Simulation summary

GGA-PBEsol run on gamma-TiAl (space group P4/mmm) finished: calculated energy gap = 0.00 eV [lab value: TiAl (phase not stated): band gap = 0 eV (metallic, no gap)]
DFT-LDA run on Mg2AlTaO6 (space group Fm-3m) finished: calculated energy gap = 1.56 eV
r²SCAN0 run on Cs3Cl2Br (space group P-3m1) finished: calculated energy gap = 6.64 eV
DFT-LDA run on CoBa2I6 (space group C2/m) finished: calculated energy gap = 0.00 eV
GGA-PBEsol run on lithium indium diselenide (space group I4_1/amd) finished: calculated energy gap = 0.32 eV [lab value: LiInSe2 (Pna21): band gap = 2.86 eV]
HSE06+D3(BJ) run on HfSn2S6 (space group R-3), at 0.5 GPa finished: calculated energy gap = 1.33 eV
WC run on VRuAs (space group F-43m) (remark: doubtful: the gap is so narrow that the bands may be crossed or inverted) finished: calculated energy gap = 0.12 eV
HSE run on HfZrTiN3 (space group P6_3mc) finished: calculated energy gap = 0.00 eV
GGA-PBEsol run on Cs2TiF4Cl2 (space group C2/m), +0.8% equibiaxial strain in (001) finished: calculated energy gap = 3.43 eV
SCAN+rVV10 run on Ra2LaMoO6 (space group Fm-3m) finished: calculated energy gap = 0.00 eV
r²SCAN run on In2Al3N5 (space group I-4m2) finished: calculated energy gap = 1.88 eV
r²SCAN run on ScCuSe2 (space group P-3m1) finished: calculated energy gap = 0.39 eV